Calculated properties

| crystal | symmetry | functional | result |
|---|---|---|---|
| Cu4Tm3Ge4 | No. 71 | GGA-PBE | formation energy per atom -0.62 eV per atom |
| CrRbCl3 | No. 127 | r2SCAN+U | density 3.18 g/cm^3; E_hull (compound itself excluded from the hull) 6 meV per atom |
| CrZrF6 | I4/mmm | r2SCAN+U+rVV10 | net magnetization 0.00 Bohr magnetons per atom |
| RbSbF6 | No. 225 | r²SCAN | atomic volume 25.9 Å³ per atom |
| Al2W7 | No. 164 | r²SCAN | atomic volume 15.6 Å³ per atom |
| marcasite FeTe2 | Pnnm | r2SCAN+rVV10 | net magnetization 0.00 Bohr magnetons per atom |
| Rb2TiTeSe2 | Cmcm | HSEsol | calculated direct gap E_g^dir 1.47 eV; density 4.25 g/cm^3 |
| MoSbO4 | No. 109 | r2SCAN+U | atomic volume 12.0 Å³ per atom |